Calculated properties

With B2GP-PLYP-D3(BJ)//ωB97X-D3(BJ), we obtain for the production of NC₄H₈⁻ plus GaCl₂ by dissociative attachment of a free electron to vapor-phase GaCl₂(NC₄H₈) (ligand: pyrrolidino) (remark: not checked against measurements) a thermodynamic energy threshold E_thr at 0 K of 2.67 eV.
With B2GP-PLYP-D3(BJ)//ωB97X-D3(BJ), we obtain for the process Si₂H₅Cl(g) + e⁻ → SiH₃SiHCl(g) + H⁺(g) + 2e⁻ (parent molecule: chlorodisilane) (remark: not checked against measurements) a thermodynamic energy threshold E_thr at 0 K of 17.24 eV.
With PBE0-D3(BJ)//ωB97X-D3(BJ), we obtain for the gas-phase dissociative electron attachment e⁻ + C2F3I → CF2CI⁻ + F (parent molecule: trifluoroiodoethylene) (remark: not checked against measurements) a thermodynamic energy threshold E_thr at 0 K of 2.39 eV.
Calculations on the gas-phase dissociative ionization e⁻ + Si(NMe2)(OMe)2 → Si(NMe2)(OMe)⁺ + OCH3 + 2 e⁻ with B2GP-PLYP-D3(BJ)//ωB97X-D3(BJ) (remark: not checked against measurements) yield a thermodynamic energy threshold E_thr at 0 K of 10.71 eV.
Calculations on the gas-phase dissociative electron attachment e⁻ + BF(NH3) → B(NH3)⁻ (as loosely held pieces) + F with B2GP-PLYP-D3(BJ)//ωB97X-D3(BJ) (remark: not checked against measurements) yield a thermodynamic energy threshold E_thr at 0 K of 3.55 eV.
Calculations on the reaction TiF₃(OH)(g) + e⁻ → TiF₃⁻(g) + OH(g) with CCSD(T)//ωB97X-D3(BJ) (remark: not checked against measurements; spin-contaminated) yield a thermodynamic energy threshold E_thr at 0 K of 3.68 eV.
With r2SCAN-D4//ωB97X-D3(BJ), we obtain for the gas-phase ion-pair formation e⁻ + Sn(vinyl) → Sn⁺ + C2H3⁻ + e⁻ (remark: not checked against measurements) a thermodynamic energy threshold E_thr at 0 K of 9.29 eV.
With B2GP-PLYP-D3(BJ)//ωB97X-D3(BJ), we obtain for the reaction RuCl(CO)₃(g) + e⁻ → Ru(CO)₃(g) + Cl⁻(g) (remark: not checked against measurements) a thermodynamic energy threshold E_thr at 0 K of -0.27 eV.